DFT results

At the HSE level, Ca₃As₄(101) in Fdd2, orthorhombic (As-terminated, with As and Ca beneath, from the bulk band edges) shows a CBM depth below vacuum of 3.4 eV.

At the HSE level, the (100) surface of LaEr3S6 in P21/m (ending in S over Er and S, from the bulk band edges) (remark: 4f levels left out) shows a CBM depth below vacuum of 3.9 eV.

At the HSE level, bismuth niobate(111) in C2/c, monoclinic (O-terminated, with O and BiO₂ beneath, from the bulk band edges) shows a CBM depth below vacuum of 4.7 eV.

According to r²SCAN, zinc disulfide(110) in Pa3̄, cubic (terminated by ZnS₂ (out of Zn₂S₂), with S beneath, from the bulk band edges) has a CBM depth below vacuum of 3.5 eV.

At the r2SCAN+U level, the (110) surface of CoAl2O4 in Fd-3m (ending in half a plane of Al over O, from the bulk band edges) shows a CBM depth below vacuum of 2.2 eV.

According to r2SCAN+rVV10, CuGaTeSe(111̄) in Cc, monoclinic (Cu-terminated, with Se beneath, from the bulk band edges) has a CBM depth below vacuum of 4.3 eV.

According to r²SCAN, elpasolite Cs₂NaBiF₆(100) (NaBiF₄-terminated, with Cs₂F₂ beneath, from the bulk band edges) has a CBM depth below vacuum of 0.3 eV.

At the HSE level, the (110) surface of Sr6Pt(CN2)2N3 in P21212 (ending in 2 Sr over N, C, Sr, N, 2 N, N, Sr, C, N, 2 Sr, Sr, N, Sr, N and 2 N, from the bulk band edges) shows a CBM depth below vacuum of 2.1 eV.

At the HSE level, LuBiO₃(111) in C2/c, monoclinic (terminated by a half layer of O, with Bi beneath, from the bulk band edges) shows a CBM depth below vacuum of 2.1 eV.

At the HSE level, fergusonite yttrium niobate(010) in C2/c, monoclinic (terminated by 2 O, with Y beneath, from the bulk band edges) shows a CBM depth below vacuum of 3.2 eV.

At the HSE level, the (011) surface of LaCuS2 in P21/c (ending in Cu over S, from the bulk band edges) shows a CBM depth below vacuum of 3.1 eV.

According to HSE, the (001) surface of Cd2GeSiP4 in I-4 (ending in half a plane of P over CdSi, from the bulk band edges) has a CBM depth below vacuum of 3.9 eV.

At the HSE level, the (310) surface of Bi12GeO20 in I23 (ending in Bi (out of Bi2O3) over half a plane of O, 3 O, half a plane of O, O, BiO3 (out of Bi2O3) and BiO, from the bulk band edges) shows a CBM depth below vacuum of 2.2 eV.

At the HSE level, chromyl fluoride(100) in P2₁/c, monoclinic (O-terminated, with O and Cr beneath, from the bulk band edges) shows a CBM depth below vacuum of 5.8 eV.

As measured, SiC (phase not stated) has an electron affinity of 4 eV. According to HSE, the (01-12) surface of 51R-SiC in R3m (ending in half a plane of Si2C2 over SiC (out of Si3C3), Si4C4 (out of Si5C5), Si3C2 (out of Si3C3) and Si2C2, from the bulk band edges) has a CBM depth below vacuum of 3.3 eV.

At the r2SCAN+U level, double perovskite Ca₂CrTaO₆(001) (terminated by 2 O, with CrTa beneath, from the bulk band edges) shows a CBM depth below vacuum of 2.7 eV.